DFT results

MgO [Fm-3m], Sc on Mg's site next to a vacancy of O, charge 0, spin 1/2, about C2v symmetry, nucleus: Mg with 5 O at 2.07 to 2.13 Å, 2.94 Å from the atom with the most spin, mean of 2 alike by HSE → quadrupole coupling eQVzz/h of ²⁵Mg -0.93 MHz, net spin on the atom (in its Voronoi cell) 0.010 electrons, net s spin on the atom (in its PAW sphere) -0.001 electrons, net d spin on the atom (in its PAW sphere) 0.001 electrons